intermetallic Hf3V2In (Cmmm, no. 65) by DFT-HSE06 -> formation energy -0.26 eV per atom
indium gallium aluminum phosphide In3GaAl2P6 (P-4m2, no. 115) by TM (remark: doubtful: it includes the strain energy of another functional's geometry) -> formation energy -0.30 eV per atom
YCo2B2 (Fddd) by WC (remark: doubtful: it includes the strain energy of another functional's geometry) -> formation energy -0.57 eV per atom
Zn2Sn2BiP2As (C2, no. 5) by DFT-r2SCAN -> formation energy -0.14 eV per atom
intermetallic NbCuAl (P4/nmm, no. 129) by DFT-HSE06 (remark: doubtful: it includes the strain energy of another functional's geometry) -> formation energy -0.12 eV per atom
titanium(II) selenide (Pnma, no. 62) by MACE-MPA-0 (machine-learned potential) -> formation energy -1.11 eV per atom [observed: TiSe (phase not stated): formation enthalpy -222 kJ/mol (298.15 K, provisional value, uncertainty 42 kJ/mol, phase homogeneity range uncertain, calorimetry)]
barium cobalt rhodium germanide BaCoRhGe2 (I-4m2, no. 119) by DFT-HSE06 (remark: doubtful: it includes the strain energy of another functional's geometry) -> formation energy -0.50 eV per atom
In2Ga2BN5 (I-4m2, no. 119) by MACE-MPA-0 (machine-learned potential) -> formation energy -0.12 eV per atom
Hg2Zn3S3Te2 (R3m, no. 160) by MACE-MPA-0 (machine-learned potential) -> formation energy -0.39 eV per atom
intermetallic ZrPdNiAl (F-43m, no. 216) by DFT (LDA) (remark: doubtful: it includes the strain energy of another functional's geometry) -> formation energy -0.70 eV per atom
beryllium zinc cadmium telluride Be2ZnCdTe4 (Pc, no. 7) by DFT-HSE06 -> formation energy -0.53 eV per atom
intermetallic CdVPd2 (P4/mmm, no. 123) by DFT-r2SCAN -> formation energy -0.28 eV per atom
intermetallic Sc2IrPd (P4/mmm, no. 123) by DFT-PBEsol -> formation energy -0.96 eV per atom
intermetallic SrMgPd2 (R-3m, no. 166) by DFT-PBEsol -> formation energy -0.54 eV per atom
intermetallic VPd2Au (P4/mmm, no. 123) by TM -> formation energy -0.20 eV per atom
Sc2CdO4 (R3m) by TM -> formation energy -2.78 eV per atom
cesium sodium lithium fluoride Cs2NaLi3F6 (C2, no. 5) by DFT-HSE06 (remark: doubtful: it includes the strain energy of another functional's geometry) -> formation energy -2.85 eV per atom
zinc platinum oxide ZnPtO3 (R3c, no. 161) by r²SCAN+D3(BJ) -> formation energy -1.00 eV per atom
RbAlBr5Cl (P1, no. 1) by vdW-DF3-opt1 -> formation energy -1.39 eV per atom
carbon dioxide (Pna2_1, no. 33) by r²SCAN+D3(BJ) (remark: doubtful: it includes the strain energy of another functional's geometry) -> formation energy -0.98 eV per atom
indium gallium phosphide InGaP2 (R-3m, no. 166) by r²SCAN+D3(BJ)-ATM -> formation energy -0.26 eV per atom
aluminum cobalt boride AlCoB (P4/nmm, no. 129) by DFT-r2SCAN -> formation energy -0.21 eV per atom
Sr2AuAl7 (P-4m2) by DFT-HSE06 (remark: doubtful: it includes the strain energy of another functional's geometry) -> formation energy -0.36 eV per atom
cadmium zinc sulfide CdZn5S6 (R3m, no. 160) by DFT-r2SCAN -> formation energy -0.95 eV per atom
Ag2CdGeS2Te2 (Fmm2) by DFT-r2SCAN -> formation energy -0.29 eV per atom
niobium cadmium chloride Nb2CdCl6 (C2/m, no. 12) by SOGGA (remark: doubtful: it includes the strain energy of another functional's geometry) -> formation energy -1.10 eV per atom
Hf2WNi (P4/mmm) by RPA@r²SCAN -> formation energy -0.13 eV per atom
sodium cyanamide (C2/m, no. 12) by RPA@r²SCAN -> formation energy -0.53 eV per atom
KScSSe (P3m1) by DFT-PBEsol -> formation energy -1.61 eV per atom
MgAs2O6 (P-31m, no. 162) by DFT (LDA) -> formation energy -1.97 eV per atom
intermetallic Sr5CaMg2Ag4 (I4/mmm, no. 139) by SevenNet-l3i5 (machine-learned potential) -> formation energy -0.20 eV per atom
ZrSSe (P3m1, no. 156) by MS2 (remark: doubtful: it includes the strain energy of another functional's geometry) -> formation energy -1.58 eV per atom